Computed values

According to r2SCAN+rVV10, HgZnS2 (space group P-4m2) has a modulus of elasticity in shear of 21 GPa and a tensile modulus of 57 GPa. According to r2SCAN+rVV10, ZrGeSb (space group P4/nmm) has a modulus of elasticity in shear of 82 GPa and a tensile modulus of 197 GPa. At the DFT-r2SCAN level, ScPdZn (space group Cmcm) shows a modulus of elasticity in shear of 46 GPa and a tensile modulus of 122 GPa. At the r2SCAN+rVV10 level, Nd2Ti2O5S2 (space group I4/mmm) shows a modulus of elasticity in shear of 65 GPa and a tensile modulus of 169 GPa.